{"formula": "Fe2Pt3Ni", "sg": "P4/mmm", "xc": "HISS", "remark": "doubtful: the run may have ended in a false, metastable or unconverged electronic or spin state", "magnetic moment [μ_B/atom]": 1.40}
{"formula": "LuFeNO", "sg": "P4/mmm, #123", "xc": "r2SCAN meta-GGA", "magnetic moment [μ_B/atom]": 1.00}
{"formula": "GdAu2Si2", "sg": "I4/mmm", "xc": "r2SCAN meta-GGA", "magnetic moment [μ_B/atom]": 1.40}
{"formula": "AgCo4MnSe8", "sg": "F-43m, #216", "xc": "r2SCAN-L", "magnetic moment [μ_B/atom]": 0.29}
{"formula": "SrNiF4", "sg": "Cmc21, #36", "case": "(010) surface, thickness t = 14.3 Å", "xc": "HSE06 hybrid DFT", "remark": "not the ground state", "magnetic moment [μ_B/atom]": 0.33}
{"formula": "Mn4Co3Ni", "sg": "I4/mmm, #139", "case": "(100) surface, thickness t = 4.0 Å", "xc": "DFT (PBEsol)", "magnetic moment [μ_B/atom]": 1.97}
{"formula": "Cr2AsPS8", "sg": "Cm", "xc": "rVV10", "magnetic moment [μ_B/atom]": 0.50}
{"formula": "PuMn2Si2", "sg": "I4/mmm, #139", "case": "(100) surface, thickness t = 5.7 Å", "xc": "DFT-LDA", "magnetic moment [μ_B/atom]": 1.67}